Simulation summary

GGA-PBEsol predicts that the GaAlAsSb (11$\bar{2}$0) surface in R3m (6.3 Å film) has a γ$_{surf}$ of 0.64 J m-2.